{"compound": "NbFe3Co4", "space_group": "Im-3m", "method": "GGA-PBE", "volume [Å³ per atom]": 12.2}
{"compound": "Ca4FeO5", "space_group": "No. 166", "method": "r2SCAN+U", "energy above competing phases [meV/atom]": 27}
{"compound": "CeCo2As2", "space_group": "No. 139", "method": "r²SCAN", "formation energy [eV per atom]": -0.74}
{"compound": "Fe(OH)2", "space_group": "No. 164", "method": "r²SCAN", "magnetic moment [μB per atom]": 0.00}
{"compound": "RbTiCl3", "space_group": "No. 15", "method": "r2SCAN+U+rVV10", "calculated band gap [eV]": 2.15}
{"compound": "Ba3Y4O9", "space_group": "R32", "method": "GGA-PBE", "volume [Å³ per atom]": 17.3}
{"compound": "RbCoGe2O6", "space_group": "No. 146", "method": "HSE", "calculated least direct gap [eV]": 5.09}
{"compound": "Ba3Zn2Sb2Te2", "space_group": "No. 166", "method": "r2SCAN+rVV10", "density [g/cm³]": 5.53, "cohesive energy [eV/atom]": 3.55, "states at Fermi level [per eV per atom]": 0.016}